Simulation summary

crystal	symmetry	case	method	remark	result
adsorbed SiH<sub>3</sub>SiHSiH<sub>3</sub> on the Si termination of C49-TiSi<sub>2</sub>(021) (indexed with a < c < b)	-	-	rev-vdW-DF2	-	minimum bond length from adsorbed-species silicon to surface titanium 2.84 angstrom; minimum bond length from adsorbed-species hydrogen to surface titanium 1.87 angstrom; shortest Si_ads–Si_surf distance 2.31 angstrom; largest Si-H bond length inside the adsorbate 1.62 angstrom; longest Si–Si bond in the adsorbed species 2.37 angstrom
the aqueous cleavage of the Si-Si bond of Si(SiH3)2F-SiH3 (a cluster model of silicon) by HF2⁻	-	3 further explicit waters, etchant at 1 mol/L, an alternative to the lowest path found, associative path	LC-ωPBE-D3(BJ)/SMD//B3LYP-D4	this method missed its lab check; rough, as a constrained structure stands in for a saddle	ΔG‡ at 25 °C (maximum rise in G from the reactants or any prior minimum) 97.8 kJ/mol
amorphous HfO2 with 6.7 OH per nm²	-	reaction toluidine → toluidine* (which only swaps a proton with the surface; toluidine = p-toluidine), 1.19 nm² cell, gas at 10 Pa	transition-state theory on optB88-vdW//r²SCAN+rVV10	r2SCAN+rVV10 missed its lab check on sticking probabilities; one patch of a glass that a learned potential made; the step only swaps a proton, and leaves the molecule whole	k<sub>B</sub> T² d ln k/dT for the reaction from the adsorbed state at 250 °C 1.18 eV; log10 k<sub>fwd</sub> (k<sub>fwd</sub> in s⁻¹, adsorbed reactant) at 250 °C 1.8; log10(forward TOF / s⁻¹) at 250 °C, without the back reaction 1.2
reaction of adsorbed IrCl with adsorbed H to give adsorbed Ir and adsorbed HCl on the (111) surface of iridium	-	-	RPBE//rev-vdW-DF2	this method puts whole depositions too far uphill	energy of reaction with all species adsorbed separately 2.20 eV
FeSi-type RuSi	P213	interstitial Cu	HSE06	-	closest copper–silicon distance, charge state +1 2.07 angstrom; closest copper–silicon distance, charge state 0 2.08 angstrom
gas-phase reaction Cd(OtBu)2 → Cd(OH)(OtBu) + Me2C=CH2	-	-	transition-state theory on CCSD(T)//PBE0-D3(BJ)	not checked against measurements	log10 of the first-order rate coefficient at the high-pressure limit, in s⁻¹, at 200 °C -13.7; log10 of the first-order rate coefficient at the high-pressure limit, in s⁻¹, at 300 °C -8.8; log10 of the first-order rate coefficient at the high-pressure limit, in s⁻¹, at 400 °C -5.3
amorphous mixed oxide of indium, gallium and zinc in the atomic proportions 1:3:2	-	Ga atom (bonded to 4 O; 3.45 Å from the defect) at an O vacancy holding two H (charge +2; as one H on metal and a hydroxyl; the missing O was bonded to 1 In, 1 Ga and 2 Zn; nearest metals Ga at 1.7 Å, Zn at 2.1 Å, Zn at 2.3 Å, In at 2.8 Å and Ga at 3.5 Å)	r2SCAN	not checked against measurements; a learned potential made the glass; without the cell's charged background, about 0.2 eV higher per unit of positive charge; with the core hole its sign may differ	initial-state chemical shift of the Ga 1s binding energy from its mean in the defect-free film -0.04 eV; ΔE<sub>B</sub>(Ga 1s, initial state) with respect to the same site in the defect-free cell -0.03 eV
reaction RhCp(CO)2* → Rh(cyclo[CCHCHCHCH])(CO)2* + H* on Rh(111)	-	-	harmonic transition-state theory on rev-vdW-DF2	this method missed its lab check on barriers; a ligand is bound by another atom than usual; it probably has a faster way to split	log10 k<sub>b</sub> (s⁻¹ per site, unit coverages) at 300 °C 1.6
MoF<sub>4</sub>/Mo(110) adsorption system	-	-	r²SCAN+rVV10//rev-vdW-DF2	the same calculation in rev-vdW-DF2 missed its lab check	adsorbate binding energy (negative = attractive) -4.50 eV; formation energy relative to Mo(s), HF(g) and H<sub>2</sub>(g) -4.50 eV
amorphous mixed oxide of indium, gallium and zinc in the atomic proportions 5:1:3	-	O atom (bonded to 2 In, 1 Ga and 1 Zn; 2.86 Å from the defect) (the lower in coupling of 2 such) at an O vacancy holding one H (charge +1; as H on metal; the missing O was bonded to 2 In and 1 Zn; nearest metals In at 2.1 Å, In at 2.1 Å, Zn at 2.2 Å, In at 3.2 Å and Zn at 3.2 Å)	HSE06 on r²SCAN geometries	such values missed their lab check; a learned potential made the glass	¹⁷O C_Q -1.48 MHz
a 6-atom In cluster on monolayer WSe2	-	lowest form found, unreacted with the surface	rev-vdW-DF2	the same calculation in r2SCAN+rVV10 missed its lab check	energy gain per atom on clustering of isolated adatoms (positive if clustering is favourable) 0.78 eV; E<sub>bind</sub> per atom, free-atom reference (positive = stable) 1.72 eV; fragmentation energy into adsorbed clusters of 4 and 2 atoms 1.50 eV; fragmentation energy into adsorbed clusters of 3 and 3 atoms 2.08 eV
clean (111) surface of copper	-	inhibitor layer of benzaldehyde (bound by benzaldehyde → C7H5O* + ½ H2), 1.48 nm² supercell	RPBE//r²SCAN+rVV10	r2SCAN+rVV10 missed its lab check on layers' densities and losses; the full layer is unfavourable at 200 °C and 100 Pa; this layer may not form	differential reaction energy per molecule between coverages of 4 and 4.7 nm⁻² 2.67 eV; differential reaction energy per molecule between coverages of 4.7 and 5.4 nm⁻² 5.60 eV
gaseous ScCl2(OMe)	-	name: dichloro(methoxo)scandium	ωB97M-V without VV10//ωB97X-D3(BJ)	-	dipole moment 3.39 D
amorphous mixed oxide of indium, gallium and zinc in the atomic proportions 1:1:4	-	O atom (bonded to 4 Zn; 3.90 Å from the defect) at interstitial H (charge +1; as a hydroxyl; nearest metals Zn at 2.4 Å, Zn at 2.4 Å, Zn at 2.5 Å, Zn at 2.7 Å and Zn at 2.8 Å)	r2SCAN	not checked against measurements; a learned potential made the glass; without the cell's charged background, about 0.2 eV higher per unit of positive charge; with the core hole its sign may differ	initial-state chemical shift of the O 1s binding energy from its mean in the defect-free film -0.77 eV; ΔE<sub>B</sub>(O 1s, initial state) with respect to the same site in the defect-free cell -0.19 eV
ferroelectric LiNbO<sub>3</sub>	-	F<sub>O</sub>	r2SCAN	-	closest fluorine–lithium distance, charge state 0 1.97 angstrom; F dopant offset from the lattice site at q = 0 0.13 angstrom
Hf<sub>0.5</sub>Zr<sub>0.5</sub>O<sub>2</sub>:(Y,Ta) in the polar Pca2₁ phase, on 3.12% and 3.12% of cation sites respectively	-	fully relaxed Hf<sub>15</sub>Zr<sub>15</sub>YTaO<sub>64</sub> supercell, one special quasi-random structure	PBEsol	not checked against measurements	theoretical energy band gap (counting any defect levels) 3.7 eV
C1 Si1	No. 216	Ga_Si at the ISF on the (111) plane, in the q = -1 charge state	HSE06 on r²SCAN geometries (VASP)	not checked against measurements; uncertain by about 0.01 eV from the potential step across the fault	dopant segregation energy at the site closest to the fault plane, taken from the side of the polar fault with the lower dopant energy, negative values meaning segregation is favored 0.075 eV; dopant segregation energy at the most favorable site near the fault, taken from the side of the polar fault with the lower dopant energy, negative values meaning segregation is favored -0.035 eV
O1 Zn1	-	(Cu<sub>Zn</sub>–N<sub>O</sub>) defect complex, charge 0, spin 1, about C1 symmetry, nucleus: N with 1 Cu at 1.82 Å and 3 Zn at 1.96 to 2.06 Å, part of the defect, 1.82 Å from the atom with the most spin	DD-PBE0 on HSE06 geometries	-	isotropic ¹⁴N hfcc 18.9 MHz; ¹⁴N dipolar HFCC A<sub>dip</sub> (A∥ = A<sub>iso</sub> + 2A_dip) 9.84 MHz; ¹⁴N nuclear quadrupole coupling constant 3.72 MHz; local spin population from Voronoi analysis 0.769 electrons
α-cristobalite SiO2(101) with 4.9 OCH3 per nm²	-	band of the umbrella of CH3 bonded to O (mixed with the antisymmetric deformation of CH3 bonded to O; 8 modes per cell), 1.6 nm² cell	PBEsol	not checked against measurements	IR band intensity per simulation cell (electric field along the surface normal) 0.8 km/mol
In/Sb co-substituted rutile TiO<sub>2</sub> (1 In and 1 Sb per 8 f.u., each replacing one Ti)	-	lowest-energy arrangement identified, zero stress, space group Cm (No. 8), axes of the ideal rutile cell with a ≤ b	LDA	the same calculation in PBEsol on the r2SCAN+rVV10 structure missed its lab check	optical relative permittivity parallel to a 6.27; high-frequency relative permittivity ε<sub>∞</sub> in the b direction 6.27; optical dielectric constant along the c axis 7.30
substitutional N on the O site in amorphous In-Ga-O (In:Ga = 1:1)	-	at the oxygen site whose three bonds to gallium measured 1.85, 1.88 and 2.04 Å before defect formation	HSE06	a learned potential made the glass; not checked against measurements, and a related check on crystals missed; one site in one model	reaction energy ΔE for V_O (charge 0) + ½N<sub>2</sub> → filled site (charge -1) with E<sub>F</sub> at the conduction band minimum (negative if favourable) -0.19 eV; reaction energy ΔE for V_O (charge +2) + ½N<sub>2</sub> → filled site (charge -1) with E<sub>F</sub> at the conduction band minimum (negative if favourable) 0.04 eV
Ru	No. 194	Pb_Ru at the unstable stacking fault along the 1/3[1-100] slip path on (0001)	r2SCAN	not checked against measurements; the reference site may not be converged	E<sub>seg</sub> at the site nearest the fault plane, negative for binding -1.021 eV; change in fault energy per 1% of sites, estimated for a dilute random solid solution -47.6 mJ/m²
gas-phase reaction BiH3 → BiH + H2	-	-	transition-state theory on CCSD(T)//PBE0-D3(BJ)	not checked against measurements; the products need a change of spin	log10 of the first-order rate coefficient at the high-pressure limit, in s⁻¹, at 200 °C 1.6; log10 of the first-order rate coefficient at the high-pressure limit, in s⁻¹, at 300 °C 3.7; log10 of the first-order rate coefficient at the high-pressure limit, in s⁻¹, at 400 °C 5.2
polar orthorhombic (Pca21) HfO2 with Al on 6.25% of the cation sites and compensating vacancies on 1.56% of the O sites	-	(001) film at -3% biaxial strain, one quasi-random Hf30Al2O63 cell, single domain, axis 1 the long one and 3 along the polarization as counted from fluorite	r2SCAN	not checked against measurements	second-order elastic constant C44 79 GPa; second-order elastic constant C55 83 GPa; second-order elastic constant C66 133 GPa
[1-210] symmetric tilt grain boundary with (10-11) boundary plane in hcp Ti	-	-	PBEsol	the same calculation in r2SCAN missed its lab check; sensitive to the k-points	grain boundary formation energy 0.124 J m⁻²
asymmetric 61.9° grain boundary (1 -5 5)/(-7 -1 1) (Σ17) in bcc W	-	-	PBEsol + SOC + Landauer transport	the same calculation in r2SCAN missed its lab check; a lower structure may exist	specific resistance 1.83 fΩ m²; R̄ (incident from (1 -5 5) grain) 57.6 %; R̄ (incident from (-7 -1 1) grain) 60.5 %; area-normalised Landauer conductance, G/A 0.3222 ×10¹⁵ S/m²
the gas-phase ion-pair formation e⁻ + HNEt2 → CH3CH2NHCH2⁺ + CH3⁻ + e⁻	-	parent molecule: diethylamine	ωB97M-V//ωB97X-D3(BJ)	not checked against measurements	0 K thermochemical limit for the reaction 9.09 eV
GaAs (F-43m) with Ge replacing 1.56% of the As atoms (3.4×10²⁰ cm⁻³)	-	periodic dopants in charge state q = 0, undoped lattice parameters from r2SCAN, w/o SOC	LAK on r²SCAN geometries	the same calculation in HSE06 missed its lab check	blue shift of the absorption edge 0.220 eV; free-hole optical mass m<sub>opt</sub> 0.428 m₀; bare free-carrier plasmon energy 1.05 eV
hexagonal La2O3	P-3m1	Si on La's site next to interstitial O, in its lowest form at each charge	r2SCAN	not checked against measurements	lowest eigenvalue of the elastic dipole tensor in charge state -1, with the Fermi level at the VBM (positive for lattice expansion) -1.8 eV; middle eigenvalue of the elastic dipole tensor, charge state -1, E<sub>F</sub> at the valence band maximum (positive for lattice expansion) 2.2 eV; maximum principal elastic dipole, charge -1, E<sub>F</sub> − E<sub>VBM</sub> = 0 (positive for expansion) 8.8 eV
In-Ga-Zn-O in the amorphous phase, cation composition In:Ga:Zn = 3:2:1	-	-	r2SCAN	a learned potential made the glass	fraction of 4-fold coordinated Ga atoms 64 %; fraction of 5-fold coordinated Ga atoms 34 %; fraction of 6-fold coordinated Ga atoms 3 %
Al(110) slab, initially bare, with O surface coverage of 17.8 atoms per square nanometre	-	0.90 nm² surface cell	r²SCAN+rVV10	a rebuilt layer, which a real surface needn't reach	average Bader charge, before surface modification, on surface Al atoms that receive 3 added O -0.02 e; average initial length of the Al–Al back bonds left unbroken by the modification, for surface Al atoms that bond to 3 added O 2.793 angstrom; mean bond distance from surface Al carrying 3 added O to its back-bonded Al neighbours, intact bonds, after modification 2.948 angstrom
Pca2₁ HfO<sub>2</sub> with 6.25% Be on cation sites, compensated by vacancies on 3.12% of O sites	-	fully relaxed Hf<sub>30</sub>Be<sub>2</sub>O<sub>62</sub> supercell, one special quasi-random structure	r2SCAN	not checked against measurements	orientationally averaged ε<sub>∞</sub> 4.55